Simulation summary

SiMe3(OMe) adsorbed on bare W(110), coverage 0.88 per nm², intact by rev-vdW-DF2 (remark: the same calculation in r2SCAN+rVV10 missed its lab check) → adsorption energy (negative if bound) -0.84 eV
gaseous InBr3(C2H4), name: tribromo(ethylene)indium by binary-encounter-Bethe (BEB) theory on Hartree-Fock orbitals with an ωB97M-V threshold (remark: not checked against measurements) → electron-impact ionization rate coefficient (Maxwellian electrons, kT = 2 eV) 6.6e-16 m³/s, electron-impact ionization rate coefficient (Maxwellian electrons, kT = 3 eV) 5.4e-15 m³/s, electron-impact ionization rate coefficient (Maxwellian electrons, kT = 5 eV) 3.3e-14 m³/s, electron-impact ionization rate coefficient (Maxwellian electrons, kT = 10 eV) 1.6e-13 m³/s
a free-standing (112) film of 8 cation layers cut from tetragonal (P42/nmc) Hf0.5Zr0.5O2, indexed on a 3.6 × 3.6 × 5.2 Å cell, Hf and Zr in alternate planes, with 4 H2O taken up on each face per 37 Å² cell by r2SCAN+rVV10 (remark: not checked against measurements; it may have no barrier to the lower form; only metastable) → mean cation Bader charge in cation layer 1 (counted from the surface, mean of both faces) 2.71 e, mean cation Bader charge in cation layer 2 (counted from the surface, mean of both faces) 2.66 e, mean cation Bader charge in cation layer 3 (counted from the surface, mean of both faces) 2.68 e, mean cation Bader charge in cation layer 4 (counted from the surface, mean of both faces) 2.68 e
dimerized Si(100) slab (2×1 reconstruction, one terminal H per dimer atom), band of the antisymmetric C-H stretch of CH3 bonded to O (the higher in wavenumber of 2 such; 2 modes per cell) at the reacting site after the step Si-H* + Si(nPr)(OMe)3 → Si-Si(nPr)(OMe)2* + MeOH, slab model with a cell area of 1.2 nm² by r2SCAN+rVV10 (remark: the product may have lower forms) → harmonic wavenumber (intensity-weighted mean) 3092 cm-1, anharmonic wavenumber (Morse estimate) 2958 cm-1, harmonic wavenumber with D in place of H 2292 cm-1
atomic O adlayer on Ru(0001), periodic surface cell of 1.02 square nanometres by rev-vdW-DF2 → mean formation energy per adsorbate (13.8 per nm², against O2(g)) -2.41 eV, mean formation energy per adsorbate (15.7 per nm², against O2(g)) -2.28 eV
gas-phase reaction Co(dmap)3 + H2O → Co(OH)(dmap)2 + Hdmap, dmap: 1-dimethylamino-2-propoxo by PBE0-D3(BJ) (remark: not checked against measurements; a ground state's spin is unsure) → reaction enthalpy at 298 K 3.4 kJ/mol, reaction entropy at 298 K and 1 bar 52 J/(mol K)
amorphous In-Ga-Zn oxide (In:Ga:Zn = 1:2:1), O atom (bonded to 1 In, 1 Ga and 2 Zn; 3.17 Å from the defect) at an O vacancy holding one H (charge +1; as H on metal; the missing O was bonded to 1 In, 2 Ga and 1 Zn; nearest metals Zn at 1.9 Å, In at 2.0 Å, Ga at 2.4 Å, Ga at 2.9 Å and Ga at 3.2 Å) by r2SCAN meta-GGA (remark: not checked against measurements; a learned potential made the glass; includes a lasting rearrangement of the glass; without the cell's charged background, about 0.2 eV higher per unit of positive charge; with the core hole its sign may differ) → initial-state O 1s binding-energy shift (relative to its element's mean in the defect-free film) -0.22 eV, initial-state O 1s binding-energy shift (relative to the same atom without the defect) 0.06 eV
*WOCl4 → *WOCl3 + *Cl on t-WSi2(112) (tetragonal phase, Si-terminated) by r2SCAN+rVV10//rev-vdW-DF2 (remark: this method puts whole depositions too far uphill; the surface itself rearranges) → reaction energy (each species adsorbed separately) -1.39 eV
Ti(OiPr)4 adsorbed on 4H-SiC(0001), with one OH on each top Si atom, non-dissociative adsorption, θ = 0.56 nm⁻² by r2SCAN+rVV10 (remark: an idealized termination) → shortest hydrogen bond (O-H···O, from the surface's H to the acceptor) 1.82 Å, largest change in Ti-O bond length on adsorption -0.033 Å, largest change in C-O bond length on adsorption 0.013 Å
clean Mo(110), reaction MoCl5 → MoCl4* + Cl* at a full inhibitor layer of CF3COOH (bound by CF3COOH → C2OF3* + O* + ½ H2; 3.9 per nm²), 1.54 nm² periodic slab model by rev-vdW-DF2//r2SCAN+rVV10 (remark: not checked against measurements; a product has no bond to the surface, and might desorb; the inhibitors move aside, over an unknown barrier) → reaction energy (from the separated reactants to the adsorbed products) -1.30 eV
the 180° domain wall on (110) in tetragonal PbTiO3 by LDA on r2SCAN+rVV10 geometries (remark: not checked against measurements; may not be converged with the cell's length) → barrier for the whole wall to move one step 126.7 mJ/m²
Zn–O bond scission in Zn(OH)(H2O)2–OGa(OH)2(H2O) by the HF2⁻ ion in water (cluster model of In-, Ga-, Zn- or Sn-based oxides like IGZO or ITO), microsolvated by 3 extra waters, 1 mol/L etchant, metal binds the entering ligand first by ωB97M-V/C-PCM//B3LYP-D4 (remark: this method missed its lab check; includes the metal's uptake of water; the metal may hold too few waters; forms with a further bridge, which can be much lower, were left out) → Gibbs energy of the reactant complex relative to the separated reactants (25 °C) -10.9 kJ/mol, Gibbs energy of the first transition state relative to the separated reactants (Zn-F forms, 25 °C) -0.2 kJ/mol, Gibbs energy of the first intermediate relative to the separated reactants (with the bond whole and a new group other than water on the metal, 25 °C) -28.6 kJ/mol, Gibbs energy of the second transition state relative to the separated reactants (Zn-F forms, 25 °C) -12.8 kJ/mol, Gibbs energy of the second intermediate relative to the separated reactants (with the bond whole and a new group other than water on the metal, 25 °C) -32.6 kJ/mol, Gibbs energy of the third transition state relative to the separated reactants (Zn-O breaks, 25 °C) -15.8 kJ/mol
alpha-Ga2O3 (R-3c), F on O's site by r2SCAN with HSE06 band edges (remark: a further charge may be stable; this method missed its lab check) → highest stable charge 1 e, lowest stable charge 0.00 e
O2 molecule at an interstitial site in amorphous InGaZnO with an In:Ga:Zn ratio of 1:4:1, at a site beside a void where it rests at charge 0 as a triplet O2 molecule, with O bonded to Zn at 2.37 Å, and O bonded to Zn at 2.50 Å by r2SCAN meta-GGA (remark: a learned potential made the glass; not checked against measurements, and a related check on crystals missed; one site in one model) → effective correlation energy U 0.59 eV
gas-phase reaction Mg(nPr)2 → MgH(nPr) + propene by PBE0-D3(BJ) (remark: not checked against measurements) → activation enthalpy at 298 K (one step) 122.7 kJ/mol, activation entropy at 298 K and 1 bar (one step) -5 J/(mol K)
a-InGaZnO4 (cooling rate 270 K/ps), O atom (bonded to 2 In and 1 Zn; 3.99 Å from the defect) at interstitial H (charge -1; as H on metal; nearest metals In at 1.9 Å, In at 1.9 Å, Zn at 2.9 Å, Ga at 3.1 Å and Zn at 3.7 Å) by HSE06 on r2SCAN geometries (remark: such values missed their lab check; a learned potential made the glass; usually not the lowest form at this charge) → quadrupole coupling C_Q of ¹⁷O 5.62 MHz
gas-phase Br-loss channel [MoBr2(CO)]⁺ → [MoBr(CO)]⁺ + Br by ωB97M-V//ωB97X-D3(BJ) (remark: not checked against measurements) → dissociation energy at 0 K 2.71 eV
monoclinic ZrO2, interstitial Fe atom (Fe(i)) by DD-RSH-CAM (remark: a lower state may be missing; less sure for a partly filled d or f shell; this method missed its lab check) → transition level above valence band (+1/0) 5.43 eV, transition level below conduction band (+1/0) 0.86 eV, transition level above valence band (0/-2) 5.91 eV, transition level below conduction band (0/-2) 0.37 eV
an isolated pair of neutral Mn and Fe atoms, lowest electronic state found, the interaction energy over the bare nuclei's repulsion by scalar-relativistic r2SCAN (remark: not checked against measurements) → screening function (0.2 Å apart) 0.252, screening function (0.25 Å apart) 0.191, screening function (0.3 Å apart) 0.147, screening function (0.35 Å apart) 0.116, screening function (0.4 Å apart) 0.0940, screening function (0.45 Å apart) 0.0754
bare AlN(10-10), etch step HF(g) → F (on 1 Al) + H (on 1 N) (HF splitting its H-F bond, starting over Al and N), 0.93 nm² cell by rev-vdW-DF2//r2SCAN+rVV10 (remark: not checked against measurements) → reaction energy (from the separated reactants to the product) -3.44 eV
c-BN, interstitial Ni atom (Ni(i)), charge state +2, 2 unpaired electrons, free-carrier scattering neglected, defect concentration 1 × 10²⁰ cm⁻³ by r2SCAN + T-matrix and Boltzmann transport (remark: this method missed its lab check on dopants that give free carriers; the defect's scattering is probably a little low; leaves out scattering by the defect's spin or reorientation; rough, as a distortion around the defect is nearly unstable) → lattice thermal conductivity at 300 K (with only the defect's force-constant change, as if it had no mass) 282 W/(m K)
MoCl5 (P-1) by rev-vdW-DF2 (remark: has imaginary modes; open d shells are described poorly without a U) → highest phonon frequency, without LO-TO splitting 397 cm-1, zero-point energy 0.033 eV/atom, vibrational entropy at 298 K per mole of formula units 214.0 J/(mol K)
Ru vacancy on Ru/Si-terminated Pnma Ru2Si(010), without surface reconstruction by r2SCAN meta-GGA (remark: not checked against measurements; may include the magnetism of the slab's underside; uses lower magnetic states in which it wasn't relaxed; this ideal face wouldn't be stable in equilibrium) → effective formation energy (against the bulk, stoichiometric crystal at 300 °C) 0.76 eV
HfO2(-111) (monoclinic, hydroxylated, terminal OH 2.3/nm², bridging OH 2.3/nm²), band of the antisymmetric Hf-O stretch of O bonded to three Hf (mixed with the skeletal bend at Hf bonded to Br and six O; one mode per cell) at the reacting site after the step O-H* + HfBr4 → O-HfBr3* + HBr, slab model with a cell area of 1.3 nm² by r2SCAN+rVV10 (remark: the product may have lower forms) → mean length of the stretching bonds 2.013 Å, Cartesian force constant between the bond's two atoms (along the bond) 10.5 eV/Å², share of the named motion in the band 43 %